DFT results

Mg2HgP2 (P3m1) by HSE06 hybrid DFT → computed smallest direct gap 0.947 eV
trigonal In₃AlAsSb₃ (P3m1) by DFT (PBEsol) → energy of formation -0.09 eV/atom
orthorhombic K₂Na₂MgZn₃P₄ (Fmm2), +3% uniaxial strain along [100] by GAM (remark: without LO-TO splitting) → top optical phonon 322 cm-1
Al3AsSb2 (I-4m2), -1.2% biaxial strain in the (001) plane by r2SCAN meta-GGA → strain normal to the (001) plane 1.137 %